BaMg<sub>2</sub>Ge<sub>2</sub> (I4/mmm), neutral Ba vacancy, Ba-rich conditions; r2SCAN; E<sub>form</sub> 2.87 eV
L12 Pt<sub>3</sub>In(1 1 0) (Pm-3m), top layer a half-occupied layer of Pt, then PtIn; r2SCAN; specific surface energy 1.58 J m⁻²
GaVO4 (C2/m), neutral V vacancy, V-rich; r2SCAN; E<sub>form</sub> 11.83 eV
Mg<sub>2</sub>GeSiN<sub>4</sub> (Pmn2<sub>1</sub>), Li substitutional on Mg; r2SCAN with HSE06 band edges (remark: further charges may be stable); number of unpaired electrons in the 0 charge state 1; number of unpaired electrons in the -1 charge state 0.00
CuAlSSe (I-42d), random substitutional alloy; r2SCAN; volume 19.9 Å³/atom
LaAsS<sub>3</sub>(1 0 0) (Pna2<sub>1</sub>), top layer S (out of AsS), then As (out of AsS), La, S, S, S, S, La, AsS, AsS and La; r2SCAN; vertical relaxation of surface sulfur (negative towards the centre of the slab) 0.05 Å
Sr<sub>6</sub>Mg<sub>23</sub>(1 0 0) (Fm-3m), top layer 4 Mg, then 4 Mg and Sr; r2SCAN; work function 3.40 eV
La3MgAlS7 (P63), Al vacancy; HSE06 (remark: further charges may be stable); E(+3/+1) - E<sub>VBM</sub> 0.94 eV; E<sub>CBM</sub> - E(+3/+1) 2.43 eV; E(+1/−1) - E<sub>VBM</sub> 1.37 eV; E<sub>CBM</sub> - E(+1/−1) 2.00 eV; E(−1/−3) - E<sub>VBM</sub> 1.72 eV; E<sub>CBM</sub> - E(−1/−3) 1.65 eV